DFT results

Compound, System, Theory, Remark, Result
monoclinic (P21/c) HfO2 with Pb on 3.12% of the cation sites and compensating vacancies on 1.56% of the O sites, "stress-free, one quasi-random Hf31PbO63 cell", hybrid DFT (HSE06), not checked against measurements, theoretical band gap (counting any defect levels) 4.12 eV
"(Al, Sc)-codoped ZrO2 in the antipolar Pbca structure (3.12% and 3.12% cation substitution, respectively, with compensating vacancies at 1.56% of O sites)", "cell and ions relaxed to zero stress, single Zr30AlScO63 SQS cell", DFT (PBEsol), not checked against measurements, theoretical band gap (counting any defect levels) 3.69 eV
rs-Al0.67Sc0.33N with 8.33 cation% Gd, "cell and ions relaxed to zero stress, single Al28Sc16Gd4N48 SQS cell", HSE06 on r2SCAN+rVV10 geometries, this method missed its lab check; 4f levels left out, theoretical band gap (counting any defect levels) 2.02 eV
perovskite KTaO3, "(001) film at +1% biaxial strain, space group Amm2", DD-PBE0 on r2SCAN+rVV10 geometries, not checked against measurements, theoretical band gap 3.86 eV